Calculated properties

Within PBEsol on HSE06 geometries, Ti on Hf's site next to interstitial O in monoclinic HfO2 (P21/c) (charge -1, spin 1/2, about C1 symmetry, nucleus: Hf with 8 O at 2.06 to 2.31 Å, 2.18 Å from the atom with the most spin) (remark: this charge is never the stable one; the isotropic part lacks core polarization) is found to have a Hf-177 isotropic HFCC of -15.9 MHz and a ¹⁷⁷Hf dipolar HFC A_dip (A∥ = A_iso + 2A_dip) of -0.53 MHz.